Computed values

crystal; symmetry; method; remark; formation energy per atom [eV/atom]
Sc6ReO12; R-3; r2SCAN meta-GGA; -; -3.41
In2MnTeO8; Cmmm; r2SCAN meta-GGA; -; -1.59
Cu21IrAg2; P2/m, #10; r2SCAN meta-GGA; -; 0.06
Au3AgZr8Hf4; I4/mmm, #139; DFT (PBEsol); -; -0.28
Ag5CuAs2S8; C2, #5; WC; doubtful: it includes the strain energy of another functional's geometry; -0.10
Lu2Pt10AsP; I4/mmm; DFT (PBEsol); -; -0.80
ordered Mg0.25Cd0.75B2; P6/mmm, #191; WC; doubtful: it includes the strain energy of another functional's geometry; 0.29
ordered Fe2Se1.5S1.5; R32, #155; DFT-LDA; doubtful: it includes the strain energy of another functional's geometry; -0.54
Al4Cu3; R-3m, #166; HSE06 hybrid DFT; -; -0.10
SrAu2In; P63/mmc; r2SCAN+SOC; doubtful: it includes the strain energy of another functional's geometry; -0.64
InNiLi2; F-43m, #216; r2SCAN+rVV10; doubtful: it includes the strain energy of another functional's geometry; -0.20
Cu3Ni4Co5; Cm, #8; BEEF-vdW; doubtful: it includes the strain energy of another functional's geometry; 0.10
BiI2Br; P1; PET-OMAD-S+D3(BJ) (machine-learned potential); -; -0.88
NaPSe3; C2/m, #12; WC; doubtful: it includes the strain energy of another functional's geometry; -0.39
Pt8Ge; I4/mmm, #139; HSE06 hybrid DFT; doubtful: it includes the strain energy of another functional's geometry; -0.17
Y3Sc4N7; I4mm; HSE06 hybrid DFT; -; -1.91